Calculated properties

Q: What does r2SCAN+rVV10 give for cubic Gd3YO6 in #206?
A: The density is 7.08 g/cm³, the energy above competing phases is 0 meV/atom and the cohesive energy is 7.24 eV/atom.

Q: What does DFT-r2SCAN give for cubic NiPd7 in #225?
A: The density is 11.48 g/cm³.

Q: What does r2SCAN+rVV10 give for cubic ordered In0.75Ga0.25Bi in #215?
A: The density is 7.17 g/cm³, the energy above competing phases is 10 meV/atom, the cohesive energy is 2.66 eV/atom and the states at Fermi level is 0.04 per eV per atom.

Task: estimate the DFT-r2SCAN result for defect chalcopyrite zinc gallium telluride.
Answer: density 5.51 g/cm³ and cohesive energy 2.79 eV/atom
Experimentally, ZnGa2Te4 (I-4) has a density of 5.67 g/cm³ (defect chalcopyrite, structure assignment uncertain).

Q: What does DFT-PBEsol give for Pd2Bi in I4/mmm?
A: The density is 12.92 g/cm³, the energy above competing phases is 24 meV/atom and the states at Fermi level is 0.42 per eV per atom.

Task: estimate the DFT-r2SCAN result for tetragonal Li4Ag4In in #139.
Answer: density 6.27 g/cm³, energy above competing phases 20 meV/atom, cohesive energy 2.45 eV/atom and states at Fermi level 0.28 per eV per atom

Q: What does DFT-r2SCAN give for orthorhombic BaSi2O2N2 in #60?
A: The density is 4.53 g/cm³, the energy above competing phases is -6 meV/atom and the cohesive energy is 6.08 eV/atom.

Q: What does DFT-r2SCAN give for rhombohedral ordered ScTe0.5S0.5 in #160?
A: The density is 4.91 g/cm³, the energy above competing phases is 41 meV/atom, the cohesive energy is 5.04 eV/atom and the states at Fermi level is 0.12 per eV per atom.

Task: estimate the DFT-r2SCAN result for tetragonal YPd5Ga2 in #139.
Answer: density 9.96 g/cm³, energy above competing phases 10 meV/atom, cohesive energy 4.58 eV/atom and states at Fermi level 0.24 per eV per atom

Task: estimate the DFT-r2SCAN result for trigonal VCr3Ga2C2 in #156 (spin-restricted).
Answer: density 6.92 g/cm³, cohesive energy 4.66 eV/atom and states at Fermi level 0.73 per eV per atom

Task: estimate the DFT-r2SCAN result for Ca2Pt2Ge in C2/c.
Answer: density 8.57 g/cm³, energy above competing phases -23 meV/atom, cohesive energy 4.91 eV/atom and states at Fermi level 0.46 per eV per atom

Q: What does DFT-r2SCAN give for stannite-type CZTSe?
A: The density is 5.63 g/cm³, the energy above competing phases is 9 meV/atom and the cohesive energy is 3.30 eV/atom.
As measured, it has a density of 5.67 g/cm³ (stannite, 298 K).

Q: What does DFT-r2SCAN give for tetragonal ScCuIn2 in #139?
A: The density is 7.24 g/cm³, the energy above competing phases is 11 meV/atom, the cohesive energy is 3.56 eV/atom and the states at Fermi level is 0.29 per eV per atom.

Task: estimate the DFT-r2SCAN result for La3Tl in Pm-3m.
Answer: density 7.88 g/cm³, energy above competing phases 3 meV/atom, cohesive energy 3.79 eV/atom and states at Fermi level 1.13 per eV per atom

Q: What does DFT-r2SCAN give for normal spinel magnesium orthotitanate?
A: The density is 3.62 g/cm³, the energy above competing phases is 0 meV/atom and the cohesive energy is 5.95 eV/atom.
In the lab, it shows a density of 3.53 g/cm³ (298 K).

Task: estimate the DFT-r2SCAN result for K2Ca4USi4O16 in P-1.
Answer: density 3.59 g/cm³, energy above competing phases 3 meV/atom and cohesive energy 6.12 eV/atom